1. Ti(CH₂)Cl₃ adsorbate on Al₃Ti(110), Al-terminated: optB88-vdW//rev-vdW-DF2 (remark: the same calculation in rev-vdW-DF2 missed its lab check; some starts fell apart, so it may be short-lived) E_f (vs. Ti(s), CH₄(g), HCl(g), H₂(g)) -4.84 eV
2. adsorbed Hf(NH)F₄ on Hf/N-terminated HfN(100): optB88-vdW//rev-vdW-DF2 (remark: the same calculation in rev-vdW-DF2 missed its lab check; the program warned about an electronic state) E_f (vs. Hf(s), HF(g), NH₃(g), H₂(g)) -12.45 eV
3. Al(acac) adsorbed on Al-terminated RuAl(100), acac: acetylacetonate: r²SCAN+rVV10//rev-vdW-DF2 (remark: the same calculation in rev-vdW-DF2 missed its lab check) E_f (vs. Al(s), CH₄(g), H₂O(g), H₂(g)) 3.57 eV
4. CHCHCHCHCHO on the (111) surface of copper: r²SCAN+rVV10//rev-vdW-DF2 (remark: the same calculation in rev-vdW-DF2 missed its lab check) formation energy relative to CH₄(g), H₂O(g) and H₂(g) 6.91 eV
5. N on O's site in amorphous In-Ga oxide (In:Ga = 1:1), at an O site originally bonded to Ga at 1.98 Å, Ga at 2.04 Å, In at 2.16 Å, In at 2.54 Å, Fermi level at the conduction band minimum, against ½N2 and ½O2: DD-PBE0 (remark: a learned potential made the glass; not checked against measurements, and a related check on crystals missed; one site in one model) defect formation energy E^f[X^q] for q = +1 5.65 eV, defect formation energy E^f[X^q] for q = -1 3.22 eV
6. CH3CH2CHC adsorbed on Rh(111): r²SCAN+rVV10//rev-vdW-DF2 (remark: the same calculation in rev-vdW-DF2 missed its lab check; the slab's lower magnetic state isn't used) formation energy ΔEf with respect to gaseous CH₄ and H₂ 2.71 eV
7. cyclo[C(CHCH₂)CHCHCHCH](ads) on Ir(111): RPBE//rev-vdW-DF2 (remark: the same calculation in rev-vdW-DF2 missed its lab check) formation energy ΔEf with respect to gaseous CH₄ and H₂ 7.82 eV
8. V_Si near SiO₂/4H-SiC on the polar (0001) and (000-1) faces, 6.4 Å into the 4H-SiC from interface 2, the C face, (000-1), of 4H-SiC against SiO2, at a site bonded to 4 C, Fermi level at the VBM of 4H-SiC, against Si: HSE (remark: one site in one model; not checked against measurements) E^f (q = -1) 9.54 eV, E^f (q = -2) 11.93 eV, E^f (q = -3) 14.64 eV, E^f (q = -4) 17.82 eV
9. an O vacancy near the interface of amorphous Al2O3 on amorphous InGa3Zn2O8, 5.0 Å into the amorphous InGa3Zn2O8 from interface 2, at a site bonded to 2 Ga + 2 Zn, Fermi level at the VBM of amorphous InGa3Zn2O8, against O2 molecules: r²SCAN (remark: one site in one model; not checked against measurements) E^f (q = +1) 2.36 eV, E^f (q = 0) 3.93 eV
10. O_i in a-In-Ga-Zn-O (In:Ga:Zn = 10:1:1), at a site where it rests at charge 0 as a peroxide ion, with O bonded to In at 2.12 Å, Ga at 2.15 Å, and O bonded to In at 2.17 Å, In at 2.18 Å, Fermi level at the conduction band minimum, against ½O2: DD-PBE0 (remark: a learned potential made the glass; not checked against measurements, and a related check on crystals missed; one site in one model) defect formation energy E^f[X^q] for q = 0 0.78 eV, defect formation energy E^f[X^q] for q = -2 -1.09 eV
11. Ru(CH3C(O)CHC(CH2)O)(acac)(CO)2 adsorbed on Ru(10-11), acac: acetylacetonate: RPBE//rev-vdW-DF2 (remark: the same calculation in rev-vdW-DF2 missed its lab check) E_f (vs. Ru(s), CH₄(g), H₂O(g), H₂(g)) 15.34 eV
12. CH₂NH₂ on a C54 TiSi₂(131) surface terminated by both Si and Ti atoms (indexed with a < b < c): r²SCAN+rVV10//rev-vdW-DF2 (remark: the same calculation in rev-vdW-DF2 missed its lab check) formation energy relative to CH₄(g), NH₃(g) and H₂(g) 0.06 eV